At the TASK level, an As vacancy near the pseudomorphic In0.5Ga0.5P/GaAs(001) interface (7.7 Å into the GaAs from interface 1, at a site bonded to 4 Ga) (remark: one site in one model; a metastable level in HSE06; the defect moves or rebonds away from this site; not converged with the cell's size; the same calculation in HSE06 missed its lab check) shows a (-1/-2) charge transition level above the VBM of GaAs of 1.01 eV and a (-2/-3) charge transition level above the VBM of GaAs of 0.58 eV. At the optB88-vdW//rev-vdW-DF2 level, MoO2Cl2(ads) → MoO2Cl(ads) + Cl(ads) on MoSi2(112) (tetragonal, Si termination, H precoverage 7.3 nm⁻²) (1.24 nm² cell) (remark: the same calculation in rev-vdW-DF2 missed its lab check on clean surfaces' barriers; the surface itself rearranges; the layer rearranges into a higher form than its reference, and a lower one may exist; an adsorbed state may be short-lived; it may split as it lands) shows a barrier height from the adsorbed reactant to the transition state of 0.20 eV. According to DFT-HSE06, an aluminum–nitrogen defect pair (Al_Si–N_O) in zircon-type HfSiO4 (in its lowest form at each charge) (remark: the supercell may bias an open shell's anisotropy; not checked against measurements) has a ΔE_form at ε_vol = -1.5% (hydrostatic), q = +3, EF at VBM of 175 meV, a ΔE_form at ε_vol = +1.5% (hydrostatic), q = +3, EF at VBM of -182 meV, a change in defect formation energy at -2% biaxial strain in the (001) plane for charge state +3, with the Fermi level at the VBM of 353 meV, a change in defect formation energy at +2% biaxial strain in the (001) plane for charge state +3, with the Fermi level at the VBM of -378 meV, a change in defect formation energy at -1% strain under uniaxial stress along [100] for charge state +3, most favorable orientation, Fermi level at the VBM of 57 meV and a change in defect formation energy at +1% strain under uniaxial stress along [100] for charge state +3, most favorable orientation, Fermi level at the VBM of -124 meV. At the DFT-r2SCAN level, an O atom (bonded to 1 In and 2 Ga; 3.69 Å from the defect) at interstitial H (charge -1; as a hydroxyl; nearest metals Ga at 2.3 Å, Ga at 2.5 Å, In at 2.5 Å, In at 3.2 Å and In at 3.2 Å) in amorphous In-Ga oxide (In:Ga = 1:1) (remark: not checked against measurements; a learned potential made the glass; metals trap two of the electrons, and in HSE06 such forms are almost never as stable as charge +1; includes a lasting rearrangement of the glass; without the cell's charged background, about 0.2 eV higher per unit of positive charge; with the core hole its sign may differ) shows an initial-state oxygen 1s core-electron binding energy minus its mean value in the film without defects of 0.12 eV and an initial-state O 1s core-level binding energy shift relative to the same atom in the defect-free structure of -0.03 eV. At the r2SCAN on HSE06 geometries level, a tellurium–tellurium defect pair (Te_Si–Te_Si) in Si-I (charge +1, spin 1/2, about C3v symmetry, nucleus: Si with 3 Si at 2.33 to 2.35 Å and 1 Te at 2.57 Å, 4.88 Å from the atom with the most spin, mean of 3 alike) (remark: probably depends on the cell's size) shows a Voronoi spin population of the atom of 0.012 electrons. At the DFT-r2SCAN level, Sc in the Σ17 (410)[001] symmetrical tilt grain boundary of fcc Cu (substituting for Cu, 3.79 solute atoms per nm²) shows a minimum Sc-Cu internuclear distance of 2.70 Å, a Bader charge of the Sc solute of 1.63 e and a Δδn (normal expansion, relative to clean GB) of 0.18 Å. At the DD-r2SCAN level, a missing yttrium atom in cubic Y2O3 (Ia-3) (on the Y site with 6 O neighbours at a mean 2.28 Å, net spin 1 μB at charge 0 and 0 μB at charge -1) (remark: one charge is never the lowest (negative U); the host also self-traps holes; from an extrapolated curve; such barriers missed their lab check, and real ones can be far lower) shows a classical hole capture barrier at charge -1 from the configuration coordinate diagram of 0.21 eV. According to rev-vdW-DF2, the decomposition of adsorbed Co(CO)3(NO) to adsorbed Co(CO)3 and NO over Al/Co-terminated CoAl(110) with 17.6 preadsorbed cobalt atoms per square nanometer (0.91 nm² cell) (remark: this method missed its lab check on clean surfaces' barriers; no saddle was found on the path) has an apparent barrier along the proposed path, referenced to the gas-phase reactant of -3.31 eV. At the optB88-vdW//rev-vdW-DF2 level, nitrogen adatom on the (0001) face of Ti5Si3 with both silicon and titanium in the terminating layer (remark: the same calculation in rev-vdW-DF2 missed its lab check; the program warned about an electronic state; an adsorbed atom has sunk below the surface) shows a formation energy ΔEf with respect to gaseous NH3 and H2 of -3.57 eV. At the DFT-r2SCAN level, copper on the tin site in rutile SnO2 (net spin 3 μB at charge 0 and 2 μB at charge -1) (remark: the spin is unsure; such energies were too low in their lab check) shows a vertical emission energy for radiative capture of an electron by the defect in charge state 0 of 1.22 eV and a vertical optical ionization energy, hole to the valence band, initial charge state 0 of 0.55 eV. At the ωB97M-V/SMD//B3LYP-D4 with no outer waters level, [Mn(C3H4N2)2(H2O)5]²⁺ dissolved in water (pentagonal bipyramidal, sextet, ligand bound by 2 ring N, protonated at ring N ×2; ligand, in any protonation state: pyrazole) shows an intrinsic atomic orbital partial charge on manganese of 1.44 e, a mean intrinsic atomic orbital charge per pyrazole ligand of 0.11 e, a mean IAO charge of the aqua ligands of 0.07 e, an IAO charge on the most positive H of 0.426 e and a spin population on Mn of 4.81. At the RPBE//r2SCAN+rVV10 level, the reaction WF6 → WF5* + F* (dissociative adsorption) on Ti(0001) surface, no adsorbates or surface termination groups (1.19 nm² cell) (remark: not checked against measurements; its electronic state is in doubt; other bonds change too; r2SCAN+rVV10's magnetism here may be an artefact) shows a reaction energy from separated reactants to product of -6.68 eV.